crystal & symmetry & theory & result \\
\hline
BiMnGeO5 & C2/c & r2SCAN+U shifted to the HSE06 gap & long-wavelength refractive index 2.15; high-frequency relative permittivity 4.63; RI at 589 nm 2.23; birefringence Δn at long wavelengths 0.087; Δn at 589 nm 0.100; V-number 20 \\
LuRbF$_4$ & Cmcm & r2SCAN shifted to the HSE06 gap & long-wavelength refractive index 1.41; high-frequency relative permittivity 1.98; RI at 589 nm 1.41; birefringence Δn at long wavelengths 0.017; Δn at 589 nm 0.018; V-number 100 \\
NaCl$_3$ & Pnma & r2SCAN shifted to the HSE06 gap & long-wavelength refractive index 1.98; high-frequency relative permittivity 3.93; RI at 589 nm 2.09; birefringence Δn at long wavelengths 0.711; Δn at 589 nm 0.858; V-number 12 \\
C$_2$H$_7$ClN$_4$S & P2$_1$/c & r2SCAN+rVV10 shifted to the HSE06 gap & long-wavelength refractive index 1.79; high-frequency relative permittivity 3.20; RI at 589 nm 1.84; birefringence Δn at long wavelengths 0.161; Δn at 589 nm 0.178; V-number 23 \\
Au$_3$TlO$_6$ & C2/m & r2SCAN+rVV10 shifted to the HSE06 gap & long-wavelength refractive index 2.55; high-frequency relative permittivity 6.52; RI at 589 nm 2.74; birefringence Δn at long wavelengths 0.610; Δn at 589 nm 0.726; threshold energy for direct absorption of 1 per micrometer 3.02 eV \\
PdSnS3 & C2/m & r2SCAN+rVV10 shifted to the HSE06 gap & long-wavelength refractive index 2.72; high-frequency relative permittivity 7.41; RI at 589 nm 3.04; birefringence Δn at long wavelengths 0.428; Δn at 589 nm 0.534; threshold energy for direct absorption of 1 per micrometer 2.43 eV \\
HfZrO4 & I41md & r2SCAN shifted to the HSE06 gap & long-wavelength refractive index 2.13; high-frequency relative permittivity 4.54; RI at 589 nm 2.17; birefringence Δn at long wavelengths 0.094; Δn at 589 nm 0.102; V-number 45 \\
CaKBO$_3$ & P6$_3$/mmc & r2SCAN shifted to the HSE06 gap & long-wavelength refractive index 1.63; high-frequency relative permittivity 2.67; RI at 589 nm 1.65; birefringence Δn at long wavelengths 0.021; Δn at 589 nm 0.022; V-number 62 \\
VAgO$_3$ & P2$_1$/m & r2SCAN shifted to the HSE06 gap & long-wavelength refractive index 2.23; high-frequency relative permittivity 4.99; RI at 589 nm 2.38; birefringence Δn at long wavelengths 0.347; Δn at 589 nm 0.464; V-number 9.4 \\
C$_6$H$_{10}$Cu$_2$N$_{20}$ & P2$_1$/c & r2SCAN+rVV10 shifted to the HSE06 gap & long-wavelength refractive index 1.87; high-frequency relative permittivity 3.48; RI at 589 nm 1.96; birefringence Δn at long wavelengths 0.432; Δn at 589 nm 0.506; threshold energy for direct absorption of 1 per micrometer 2.66 eV \\
MoErO$_4$F & P2$_1$/c & r2SCAN shifted to the HSE06 gap & long-wavelength refractive index 1.96; high-frequency relative permittivity 3.85; RI at 589 nm 2.01; birefringence Δn at long wavelengths 0.069; Δn at 589 nm 0.076; V-number 31 \\
AlMnSm$_3$S$_7$ & P6$_3$ & r2SCAN shifted to the HSE06 gap & long-wavelength refractive index 2.48; high-frequency relative permittivity 6.13; RI at 589 nm 2.61; birefringence Δn at long wavelengths 0.026; Δn at 589 nm 0.051; V-number 13 \\
Cs$_2$IF & P4/nmm & r2SCAN+rVV10 shifted to the HSE06 gap & long-wavelength refractive index 1.67; high-frequency relative permittivity 2.78; RI at 589 nm 1.70; birefringence Δn at long wavelengths 0.011; Δn at 589 nm 0.013; V-number 33 \\
NaBC$_4$O$_8$ & Cmcm & r2SCAN shifted to the HSE06 gap & long-wavelength refractive index 1.57; high-frequency relative permittivity 2.47; RI at 589 nm 1.59; birefringence Δn at long wavelengths 0.268; Δn at 589 nm 0.284; V-number 50 \\
Rb3Hg2F7 & I4/mmm & r2SCAN shifted to the HSE06 gap & long-wavelength refractive index 1.57; high-frequency relative permittivity 2.45; RI at 589 nm 1.59; birefringence Δn at long wavelengths 0.000; Δn at 589 nm 0.002; V-number 36 \\
FeN$_2$H$_4$PO$_4$ & Pccn & r2SCAN shifted to the HSE06 gap & long-wavelength refractive index 1.79; high-frequency relative permittivity 3.20; RI at 589 nm 1.84; birefringence Δn at long wavelengths 0.087; Δn at 589 nm 0.104; V-number 19 \\